DFT results

With DFT-PBEsol, we obtain for SrCdSbH (P3m1) a hole mass (harmonic mean over directions) of 0.215 m_e, a shear modulus (Hill average) of 24.90 GPa, a Young's modulus (Hill average) of 62.41 GPa, an elastic constant C11 of 97.29 GPa and an elastic constant C12 of 37.46 GPa.

Calculations on monoclinic H4S2SeTeY4 (C2/m) with DFT-r2SCAN yield a hole mass (harmonic mean over directions) of 0.272 m_e.

With DFT-r2SCAN, we obtain for trigonal magnesium mercury zinc sulfide (Mg3HgZn4S8) (P3m1) a hole mass (harmonic mean over directions) of 0.614 m_e.

Calculations on LuHf2NbO8 (I-4) with DFT-PBEsol (remark: doubtful) yield a hole mass (harmonic mean over directions) of 1.923 m_e.

With rSCAN, we obtain for InSbTeSSe (Pm) a hole mass (harmonic mean over directions) of 0.486 m_e.

Calculations on triclinic silver zinc indium telluride (AgZn3InTe5) (P1) with DFT-r2SCAN yield a hole mass (harmonic mean over directions) of 0.263 m_e, a shear modulus (Hill average) of 19.72 GPa, a Young's modulus (Hill average) of 51.72 GPa, a Poisson's ratio (Hill average) of 0.311 and a longitudinal speed of sound in a polycrystal of 3.548 km/s.

Calculations on trigonal AsBrSe (P3m1) with PBEsol+D3+SOC yield a hole mass (harmonic mean over directions) of 0.536 m_e.

Calculations on orthorhombic ordered Cs0.5Na0.5S (Imm2) with DFT-r2SCAN (remark: doubtful: two programs disagree under PBEsol) yield a hole mass (harmonic mean over directions) of 2.126 m_e.

With rVV10, we obtain for triclinic As2Cl2Hg3 (P-1) a hole mass (harmonic mean over directions) of 0.216 m_e, a shear modulus (Hill average) of 7.48 GPa, a Young's modulus (Hill average) of 20.24 GPa and a Poisson's ratio (Hill average) of 0.352.

With DFT-PBEsol, we obtain for tetragonal ordered Cd0.4Zn0.6Te (I-4m2) a hole mass (harmonic mean over directions) of 0.166 m_e, a shear modulus (Hill average) of 19.12 GPa, a Young's modulus (Hill average) of 50.42 GPa, an elastic constant C11 of 76.36 GPa and an elastic constant C12 of 23.88 GPa.

Calculations on GaAl6As5P2 (R3m) with DFT-r2SCAN yield a hole mass (harmonic mean over directions) of 0.281 m_e.

With DFT-r2SCAN, we obtain for tetragonal C4GeSi4Sn (I-4) (remark: doubtful) a hole mass (harmonic mean over directions) of 0.685 m_e.

Calculations on tetragonal BaFSbSr (P4/nmm) with DFT-PBEsol yield a hole mass (harmonic mean over directions) of 0.689 m_e, a shear modulus (Hill average) of 12.40 GPa, a Young's modulus (Hill average) of 32.75 GPa, an elastic constant C11 of 47.53 GPa and an elastic constant C12 of 19.04 GPa.

With GAM, we obtain for monoclinic Ba4BrClP2 (P2/m) (remark: doubtful) a hole mass (harmonic mean over directions) of 1.833 m_e.

Calculations on monoclinic calcium hafnium zirconium oxide (Ca2HfZrO6) (C2/m) with DFT (LDA) yield a hole mass (harmonic mean over directions) of 0.921 m_e and an energy of mixing from CaZrO3 and CaHfO3 in the Cmcm structure of 0.523 meV/atom.

With DFT-r2SCAN, we obtain for Ca4Mg4SnGe3 (I4mm) a hole mass (harmonic mean over directions) of 0.220 m_e, a highest zone-centre vibration of the computed cell of 306.7 cm⁻¹ and an energy of mixing from CaMgSn and CaMgGe in the P4/nmm structure of 11.59 meV/atom.

Calculations on Na6OS2 (P-3m1) with PBEsol+D3(BJ) yield a hole mass (harmonic mean over directions) of 0.771 m_e.

With DFT (LDA), we obtain for Ca3BBiO3 (P63/mmc) a hole mass (harmonic mean over directions) of 0.486 m_e.

Calculations on cubic AlMgNbO6Sr (F-43m) with mBJ (remark: doubtful) yield a hole mass (harmonic mean over directions) of 1.323 m_e.

Calculations on monoclinic beryllium cadmium selenide (BeCd2Se3) (Cc) with DFT-r2SCAN yield a hole mass (harmonic mean over directions) of 0.416 m_e.

Calculations on rhombohedral magnesium cadmium zinc oxide (Mg2CdZn2O5) (R-3m) with DFT-PBEsol yield a hole mass (harmonic mean over directions) of 1.183 m_e, a shear modulus (Hill average) of 75.07 GPa, a Young's modulus (Hill average) of 195.7 GPa, an elastic constant C11 of 275.5 GPa and an elastic constant C12 of 112.9 GPa.

Calculations on Cd4Zn2Se3STe2 (C2) with DFT (LDA) yield a hole mass (harmonic mean over directions) of 0.139 m_e.

Calculations on monoclinic rubidium tin magnesium telluride (Rb2SnMg2Te4) (C2/m) with MS0 yield a hole mass (harmonic mean over directions) of 0.660 m_e.

Calculations on trigonal Cd5STe5Zn (P3m1) with TM yield a hole mass (harmonic mean over directions) of 0.234 m_e.

Calculations on monoclinic zinc hexafluorotitanate (C2/m) with DFT-PBEsol (remark: doubtful) yield a hole mass (harmonic mean over directions) of 1.263 m_e.

Calculations on MgCdSn2P2As2 (P1) with DFT (LDA) yield a hole mass (harmonic mean over directions) of 0.124 m_e and an energy of mixing from MgSnPAs and CdSnPAs in the Cc structure of -0.381 meV/atom.

Calculations on rhombohedral Cu3SSe3V (R3m) with DFT-PBEsol yield a hole mass (harmonic mean over directions) of 0.536 m_e, a shear modulus (Hill average) of 25.04 GPa, a Young's modulus (Hill average) of 63.04 GPa, an elastic constant C11 of 77.06 GPa and an elastic constant C12 of 25.89 GPa.

Calculations on cubic rubidium orthovanadate (P-43m) with mBEEF (remark: doubtful) yield a hole mass (harmonic mean over directions) of 2.878 m_e.

With MS1, we obtain for monoclinic AsAu2Cs3KP (Pm) a hole mass (harmonic mean over directions) of 1.316 m_e.

With DFT-r2SCAN, we obtain for orthorhombic ordered AlP0.6As0.4 (Imm2) a hole mass (harmonic mean over directions) of 0.420 m_e.

With DFT-PBEsol, we obtain for trigonal As7B8P (P3m1) a hole mass (harmonic mean over directions) of 0.307 m_e, a shear modulus (Hill average) of 133.3 GPa, a Young's modulus (Hill average) of 305.9 GPa, a highest zone-centre vibration of the computed cell of 743.7 cm⁻¹, an energy of mixing from BP and BAs in the P63mc structure of 5.129 meV/atom and a Poisson's ratio (Hill average) of 0.148.

Calculations on orthorhombic Br2ISc (Cmcm) with OFR2 (remark: doubtful) yield a hole mass (harmonic mean over directions) of 0.574 m_e.